Calculated properties

Formula, Space group, Case, observed, Functional, Remark, Result
Ag3CuIn4Te8, P-4, -, -, HSE06, -, calculated widest gap near the Fermi level 0.979 eV; calculated gap between filled and empty levels 0.979 eV
orthorhombic HfAs, Cmcm, "(001) facet, 10.9 Å slab", -, PBEsol, -, density of states within about 0.2 eV of the Fermi level 0.538 states/eV per atom
ScInSe2, R3m, "(11-20) surface, 9.6 Å film", -, r²SCAN, -, electron affinity 3.74 eV
tetragonal CrIr₂Rh, I4/mmm, -, -, HSE06, -, net moment 0.56 μB/atom
rutile germanium dioxide, -, "boron atom occupying a germanium lattice site (BGe), 12.5% B doping", -, LDA, "doubtful: the moment doesn't fit the electron count, so bands are partly filled on this k-mesh", net spin moment of the cell 0.655 μB; largest spin moment on one atom 0.198 μB
NbS2, -, "Bi substituting for Nb in a sheet, 1 in 12", -, PBEsol, -, lattice constant a 3.402 Å; height between the outermost atoms 3.190 Å; mean distance from the doped site to its 6 nearest neighbours 2.651 Å; change in area per atom 4.447 %
monoclinic Ca₅MnP₄, Cm, "(010) facet, 4.0 Å slab", -, HSE12s, not the ground state, ionization energy 3.71 eV
trigonal In₂Ga₂P₃Sb, P3m1, "silicon atom occupying a phosphorus lattice site (SiP) (site 1 of 3), site fraction 1/12", -, PBEsol, doubtful, substitution energy 1.14 eV
orthorhombic PdAu₃In, Cmcm, -, -, r²SCAN, -, density of states within about 0.2 eV of the Fermi level 0.297 states/eV per atom
tetragonal CaCoNiGe₂, I4̄m2, -, -, PBEsol, -, bulk modulus 101 GPa
cubic TaTcIrAl, F4̄3m, "(110) facet, 6.5 Å slab", -, HSE12s, -, work function 4.66 eV
orthorhombic HgZn₃STe₃, Amm2, "(010) facet, 21.2 Å slab", -, HSE06, -, mean distance to the nearest neighbour 2.524 Å; distance between the film's outermost nuclei 21.79 Å; shortest distance between two atoms 2.340 Å
Sr3Al2O6, I4/mmm, -, Sr3Al2O6 (Pa-3): band gap = 6.3 eV, sX-LDA, -, calculated smallest direct gap 3.694 eV
orthorhombic ordered PtGe₀.₅Si₀.₅, Pmc2₁, "(100) facet, 9.1 Å slab", -, HISS, -, work function 4.98 eV
monoclinic SnGeSi₂O₈, P2, "vanadium atom occupying a tin lattice site, site fraction 1/4", -, DD-RSH-CAM, -, calculated widest gap near the Fermi level 5.598 eV; calculated gap between filled and empty levels 5.598 eV; net spin moment of the cell 1 μB; largest spin moment on one atom 1.010 μB
trigonal Ba₅Nb₄O₁₅, P3̄m1, "hafnium atom occupying a niobium lattice site (HfNb) (3-fold site), site fraction 1/4", -, r²SCAN, -, lattice constant a 5.819 Å; lattice constant c 11.94 Å; mean distance from the doped site to its 3 nearest neighbours 1.977 Å; change in volume per atom 1.323 %
rhombohedral HgGe₂S₂, R3̄m, -, -, PET-OMAD-S (machine-learned potential), -, volume 22.8 Å³/atom
monoclinic TiAu₄, C2/m, "palladium atom occupying a titanium lattice site (PdTi), site fraction 1/6", -, r²SCAN, -, density of states within about 0.4 eV of the Fermi level 0.454 states/eV per atom
Ti3ZnAl2, P4/mmm, "(110) surface, 7.9 Å film", -, vdW-DF2, -, work function 4.19 eV
cubic Co₃Si, Pm3̄m, "(111) facet, 11.9 Å slab", -, r²SCAN, -, surface energy 1.86 J/m2
hexagonal Cs₂Ni₃S₄, P6₃/mmc, -, -, PBEsol+DMFT, -, largest lasting moment of a d shell in the paramagnet 0.000 μB; largest instantaneous moment of a d shell 0.957 μB
WPt2, Cmcm, "(001) surface, 4.5 Å film", -, MVS, -, density of states within about 0.2 eV of the Fermi level 0.728 states/eV per atom
orthorhombic AgCu₂Al, Pmmn, -, -, r²SCAN, -, density of states within about 0.2 eV of the Fermi level 0.316 states/eV per atom
tetragonal Y₂FeAl₂Ga₄, I4/mmm, -, -, LDA, doubtful: it includes the strain energy of another functional's geometry, energy of formation -0.55 eV/atom